Task: estimate the BLYP result for the (001) surface of Co3Si (Cmcm) (10.9 Å film).
Answer: magnetic moment 0.81 μB per atom

Task: estimate the PBEsol result for zirconium at the yttrium position (Zr(Y)) (site 1 of 3) in Y5Ag intermetallic (P4/mmm) (1 in 20).
Answer: density of states within about 0.4 eV of the Fermi level 1.381 states/eV per atom

Task: estimate the LDA result for MgCd3STe3 (P3m1).
Answer: hole mass (harmonic mean over directions) 0.192 m_e

Q: What does HSE06 give for a neutral vacant hafnium site (Va(Hf)) in hafnium tantalum niobium carbide (HfTa2Nb2C5) (R-3m) (40-atom cell)?
A: The density of states within about 0.4 eV of the Fermi level is 0.254 states/eV per atom.

Q: What does HSE06 give for LaYCu2 (Fm-3m)?
A: The theoretical band gap is 0.00 eV.

Q: What does r2SCAN give for a (010)-oriented surface of scandium aluminum oxide (ScAlO3) (P2_1/m) (11.3 Å film)?
A: The surface energy is 1.67 J/m².

Task: estimate the r²SCAN+SOC result for the (010) surface of Ta11W (Cmmm) (6.9 Å film).
Answer: work function 4.84 eV

Q: What does PBEsol give for Mg3TiRh4 intermetallic (R-3m) (remark: without LO-TO splitting)?
A: The highest zone-center phonon is 330 cm⁻¹.

Task: estimate the HISS result for a neutral vacant tin site (Va(Sn)) in In5Sn2Bi4 intermetallic (P2/m) (33-atom cell) (remark: doubtful).
Answer: density of states within about 0.4 eV of the Fermi level 0.407 states/eV per atom

Q: What does HISS give for rubidium chromium selenide (RbCrSe2) (R-3m)?
A: The largest spin moment on one atom is 3.266 μB.

Task: estimate the HSE06 result for the (110) surface of RhPt2Ni2Al5 (P4/mmm) (8.3 Å film).
Answer: work function 4.85 eV

Q: What does PBEsol give for a (110)-oriented surface of TaMnCo2 intermetallic (Fm-3m) (4.2 Å film)?
A: The work function is 4.57 eV.